DFT results

PBEsol (partly with r2SCAN force constants) + T-matrix and Boltzmann transport run on monoclinic Ga2O3, bromine-for-oxygen substitution, threefold (two octahedral Ga neighbors) O site, charge +1, no free-carrier scattering, 1e20 defects/cm³, axes b < c < a (remark: the same calculation in r2SCAN missed its lab check on dopants that give free carriers; the defect's scattering is probably a little low) finished: κ_ph (∥ a, 300 K) = 10.7 W/(m K), phonon thermal conductivity in the b direction at room temperature = 16.7 W/(m K), lattice thermal conductivity κ_L along c* at room temperature = 14.0 W/(m K)
HSE06 (partly with r2SCAN force constants) + T-matrix and Boltzmann transport run on 4H-SiC (P63mc), Zn on Si's site, 4H polytype, hexagonal (h) Si site, charge -1, 1 unpaired electron, no free-carrier scattering, 1e20 defects/cm³, averaged over directions (remark: the same calculation in r2SCAN missed its lab check on dopants that give free carriers; the defect's scattering is probably a little low; leaves out scattering by the defect's spin or reorientation; rough, as its electronic state depends on the k-points) finished: κ_L (300 K, defect IFC perturbation only) = 246 W/(m K)
r2SCAN + T-matrix and Boltzmann transport run on alpha-GaN, platinum-for-gallium substitution, charge -1, 2 unpaired electrons, no free-carrier scattering, 1e20 defects/cm³, averaged over directions (remark: this method missed its lab check on dopants that give free carriers; the defect's scattering is probably a little low; leaves out scattering by the defect's spin or reorientation) finished: κ_L (300 K, defect IFC perturbation only) = 78.9 W/(m K)
r2SCAN + T-matrix and Boltzmann transport run on zinc-blende AlP, tantalum-for-aluminum substitution, charge +2, no free-carrier scattering, 1e20 defects/cm³ (remark: this method missed its lab check on dopants that give free carriers) finished: κ_lat at room temperature with the defects modeled as pure mass disorder = 40.4 W/(m K)
PBEsol (partly with r2SCAN force constants) + T-matrix and Boltzmann transport run on cubic diamond (C), iron interstitial, charge +2, no free-carrier scattering, 1e20 defects/cm³ (remark: the same calculation in r2SCAN missed its lab check on dopants that give free carriers; from a small supercell, whose images affect the defect strongly) finished: κ_L (300 K, boundary MFP 20 nm) = 54.5 W/(m K), κ_L (300 K, boundary MFP 100 nm) = 115 W/(m K), κ_L (300 K, boundary MFP 1000 nm) = 172 W/(m K)
r2SCAN + T-matrix and Boltzmann transport run on diamond-cubic Ge (Fd-3m), strontium on a lattice site, charge -2, Sr relaxed off the site, like an interstitial beside a vacancy, no free-carrier scattering, 1e20 defects/cm³ (remark: this method missed its lab check on dopants that give free carriers; rough, as an atom is too loosely held to be harmonic) finished: κ_lat at room temperature with the defects modeled as pure mass disorder = 59.4 W/(m K), κ_L (300 K, defect IFC perturbation only) = 21.0 W/(m K)
r2SCAN + T-matrix and Boltzmann transport run on alpha-Al2O3, hafnium-for-aluminum substitution, charge -1, no free-carrier scattering, 1e20 defects/cm³, averaged over directions (remark: this method missed its lab check on dopants that give free carriers; the defect's scattering is probably a little low; may not be converged in the phonon mesh) finished: κ_L (300 K, defect IFC perturbation only) = 29.1 W/(m K)
HSE06 (partly with r2SCAN force constants) + T-matrix and Boltzmann transport run on wurtzite AlN, iron interstitial, charge +3, 1 unpaired electron, no free-carrier scattering, 1e20 defects/cm³ (remark: the same calculation in r2SCAN missed its lab check on dopants that give free carriers; the defect's scattering is probably a little low; leaves out scattering by the defect's spin or reorientation) finished: in-plane (⊥ c) lattice thermal conductivity at room temperature = 156 W/(m K), phonon thermal conductivity parallel to the c-axis at room temperature = 143 W/(m K)
PBEsol (partly with r2SCAN force constants) + T-matrix and Boltzmann transport run on zinc-blende InP (F-43m), interstitial Au, charge +1, no free-carrier scattering, 1e20 defects/cm³ (remark: the same calculation in r2SCAN missed its lab check on dopants that give free carriers; the defect's scattering is probably a little low; rough, as an atom is too loosely held to be harmonic) finished: lattice thermal conductivity κ_L at room temperature with the defect modeled as a massless force-constant perturbation = 17.9 W/(m K)
PBEsol (partly with r2SCAN force constants) + T-matrix and Boltzmann transport run on ZB GaAs, platinum-for-gallium substitution, charge +1, no free-carrier scattering, 1e20 defects/cm³ (remark: the same calculation in r2SCAN missed its lab check on dopants that give free carriers; the defect's scattering is probably a little low; rough, as its electronic state depends on the k-points; the force constants are rough; sensitive to a small gap between the defect's levels) finished: κ_L (300 K, defect IFC perturbation only) = 14.6 W/(m K)
r2SCAN + T-matrix and Boltzmann transport run on ZnInGaO4 (R3m), Gd on In's site, ordered model, neutral, 1e20 defects/cm³, averaged over directions (remark: this method missed its lab check; the real, disordered material conducts heat much less well) finished: κ_L (300 K, boundary MFP 20 nm) = 5.37 W/(m K), κ_L (300 K, boundary MFP 100 nm) = 9.32 W/(m K), κ_L (300 K, boundary MFP 1000 nm) = 15.4 W/(m K)
HSE06 (partly with r2SCAN force constants) + T-matrix and Boltzmann transport run on zinc-blende Ge0.5Si0.5 (F-43m), strontium-for-silicon substitution, ordered model, neutral, Sr relaxed off the site, like an interstitial beside a vacancy (remark: the same calculation in r2SCAN missed its lab check; rough, as it's largely extrapolated to long waves; rough, as its electronic state depends on the k-points; the real, disordered material conducts heat much less well; rough, as an atom is too loosely held to be harmonic) finished: k_L (300 K, defect conc. 1e21 cm⁻³) = 8.12 W/(m K)